First-principles data

Crystal  Symmetry  System  Method  Remark  E$_{vac}$ − E$_{VBM}$ [eV]
Al1 Pt2 Sb1 Ti2  I-42d  (001) slab, outermost layer a half layer of Pt, subsurface Ti$_2$AlSb, from the bulk band edges  r²SCAN  -  4.79
Ca1 O2 S1 Sn1  P4mm  (100) slab, outermost layer CaO, subsurface SnOS, from the bulk band edges  HSE  -  4.63
F1 Nb1 O7 Ta2  Cmmm  (100) slab, outermost layer 2 O, subsurface Ta$_2$NbO$_3$F, from the bulk band edges  HSE  -  8.35
V2Te3  C2/m  (20-1) surface, ending in Te over Te and Te, from the bulk band edges  r²SCAN+rVV10  -  5.01
C$_{16}$H$_{12}$CoN$_6$S$_2$  C2/c  (201) slab, outermost layer H, subsurface S (out of C$_2$HNS), H (out of C$_2$HNS), C (out of CH), C$_2$H, H (out of CHN), a half layer of H$_2$N$_2$, CN (out of CHN), C, H (out of CH), C, H, C$_2$NS (out of C$_2$HNS), Co, C$_2$HN (out of C$_2$HNS) and C, from the bulk band edges  HSE  -  5.91
Al3 Cl12 Tb1(10-10) surface  P3_112, no. 151  terminated by 2 Cl over 2 Cl (out of TbCl2), 2 Al, 2 Cl, 2 Cl, 2 Cl and Tb2Cl6, from the bulk band edges  r²SCAN+rVV10  4f levels left out  8.70
bodieite (Bi$_2$(SO$_4$)(TeO$_3$)$_2$)  -  (100) slab, outermost layer O, subsurface O and Bi, from the bulk band edges  r²SCAN  -  7.14
Mg2Co3O8  P-1  (011) surface, ending in O over O and MgCo, from the bulk band edges  r²SCAN+U  -  7.01
brannerite-type MnV$_2$O$_6$  -  (010) slab, outermost layer MnV$_2$O$_6$, subsurface MnV$_2$O$_6$, from the bulk band edges  HSE  -  6.56
Cr1 O6 Se1 Y1  P-31c  (10-12) slab, outermost layer O, subsurface 2 O, O, CrSe and 2 O, from the bulk band edges  r²SCAN+U  -  6.63
SrZr(BO3)2  R-3  (10-14) surface, ending in O over O and SrZrB2O2, from the bulk band edges  r²SCAN  -  6.96
As4 Cd1 Ge2 Mg1  I-4  (001) slab, outermost layer a half layer of As, subsurface CdGe, from the bulk band edges  HSE  -  5.40
Cu2 Ga1 In1 Se2 Te2  C2  (110) slab, outermost layer Te, subsurface Ga, from the bulk band edges  r²SCAN+rVV10  -  4.91
F1 O3 P1 Sn1  P2$_1$/c  (121) slab, outermost layer 2 O, subsurface O, from the bulk band edges  r²SCAN+rVV10  -  6.65
Al2 Cs2 O9 P2  P-1  (001) slab, outermost layer O, subsurface Cs, from the bulk band edges  HSE  -  7.58
SnSbBS4  P21  (100) surface, ending in half a plane of S over B, from the bulk band edges  HSE  -  6.05
Ca3Mg2Cu2As4  P-3m1  (0001) surface, ending in Mg over As, from the bulk band edges  r²SCAN  -  2.51
Bi1 La1 O4  C2/c  (021) slab, outermost layer a half layer of O, subsurface O, a half layer of O and O, from the bulk band edges  r²SCAN  -  6.41
ordered CrSe$_{0.5}$S$_{1.5}$  P3m1  (0001) slab, outermost layer S, subsurface Cr and Se, from the bulk band edges  HSE  -  7.04
Ag3CuIn4Te8  P-4  (101) surface, ending in Ag over Ag and 2 Te, from the bulk band edges  HSE  -  5.35
Ba1 Ir1 O6 Sb1  P312  (10-11) slab, outermost layer 2 O, subsurface Ir, from the bulk band edges  HSE  -  6.68
Al1 Ba1 Ga1 Se4  P4/nbm  (210) slab, outermost layer BaSe (out of BaGaAlSe$_2$), subsurface Se, GaAlSe (out of BaGaAlSe$_2$) and Se, from the bulk band edges  HSE  -  5.11
Au1 Bi1 Ca1 Sr1  F-43m  (331) slab, outermost layer a half layer of Au, subsurface Ca, from the bulk band edges  HSE  -  3.26
KCaBr3  Pnma  (010) surface, ending in KBr over Br, from the bulk band edges  HSE  -  7.02
AgC2N3  P3121  (11-20) surface, ending in N over 2 C, 2 N, N, 2 Ag (out of Ag3C2N4) and 2 C, from the bulk band edges  r²SCAN+rVV10  -  6.81
pyrite-type RuS2  Pa-3  (100) surface, ending in S over Ru, from the bulk band edges  r²SCAN  -  5.42
orthorhombic Y$_2$W$_3$O$_{12}$  Pbcn  (011) slab, outermost layer O (out of 3 O), subsurface O, WO, O, O, O, 2 O (out of 3 O) and O, from the bulk band edges  r²SCAN  -  8.74
Ba3Mo2O7  I4/mmm  (001) surface, ending in O over Ba, from the bulk band edges  r²SCAN+U  -  1.88
Ba2P7Br  P21/m  (001) surface, ending in P over P and Ba, from the bulk band edges  r²SCAN+rVV10  -  4.63
Mg3 O6 W1  R-3  (11-20) slab, outermost layer a half layer of Mg, subsurface O, from the bulk band edges  r²SCAN  -  5.72
Cd2 Se1 Te3 Zn2  C2  (11-1) slab, outermost layer Te, subsurface CdZn, from the bulk band edges  r²SCAN+rVV10  -  5.48
ordered CdTe$_{0.75}$S$_{0.25}$  Pmn2$_1$  (110) slab, outermost layer Te, subsurface Cd and Te, from the bulk band edges  HSE  -  5.90